DFT results

Q: What does r2SCAN give for CuAlSi2P4 (Pc)?
A: The enthalpy of formation is -0.40 eV atom⁻¹.

Q: What does HSEsol give for Pb7PdAl16Se16S16 (P2)?
A: The enthalpy of formation is -0.97 eV atom⁻¹.

Task: estimate the HSE06 result for Cs3Pb4CuF12 (I-42m).
Answer: enthalpy of formation -2.35 eV atom⁻¹

Q: What does r²SCAN+U+rVV10 give for NiN$_{2}$O$_{6}$ (P$\bar{1}$, No. 2)?
A: The enthalpy of formation is -0.56 eV atom⁻¹.
Experiment gives NiN2O6 (phase not stated) a formation enthalpy of -0.478 eV/atom (298 K).

Q: What does r²SCANh give for Bi$_{3}$Ge$_{5}$BTeO$_{18}$ (P1, No. 1)?
A: The enthalpy of formation is -1.64 eV atom⁻¹.

Q: What does r2SCAN give for Rh7Au5Be10 (R-3m)?
A: The enthalpy of formation is -0.45 eV atom⁻¹.

Task: estimate the optB86b-vdW result for Ga9Sb2IO20F4 (C2/m).
Answer: enthalpy of formation -1.78 eV atom⁻¹

Task: estimate the r²SCAN+rVV10 result for ScRbTe$_{2}$ (R$\bar{3}$m, No. 166).
Answer: enthalpy of formation -1.47 eV atom⁻¹

Q: What does r²SCAN+rVV10 give for Bi$_{3}$Ba$_{2}$SbO$_{12}$ (P$\bar{3}$1m, No. 162)?
A: The enthalpy of formation is -1.69 eV atom⁻¹.

Q: What does r2SCAN give for WPt (Pmmn)?
A: The enthalpy of formation is -0.13 eV atom⁻¹.

Q: What does r2SCAN give for PdLu$_{2}$ (I4/mmm, No. 139)?
A: The enthalpy of formation is -0.58 eV atom⁻¹.

Task: estimate the r2SCAN result for Al$_{2}$PbO$_{4}$ (Pna2$_{1}$, No. 33).
Answer: enthalpy of formation -2.68 eV atom⁻¹

Q: What does r2SCAN give for ZnPd$_{3}$NiBa$_{5}$ (Cmc2$_{1}$, No. 36)?
A: The enthalpy of formation is -0.37 eV atom⁻¹.

Q: What does r2SCAN give for Ir$_{2}$Au$_{2}$PtHg$_{3}$Te$_{6}$ (Cmcm, No. 63)?
A: The enthalpy of formation is -0.20 eV atom⁻¹.

Q: What does r2SCAN give for GaRbSe$_{2}$ (C2/c, No. 15)?
A: The enthalpy of formation is -1.15 eV atom⁻¹.

Task: estimate the r2SCAN result for MgCdS2 (R32).
Answer: enthalpy of formation -1.13 eV atom⁻¹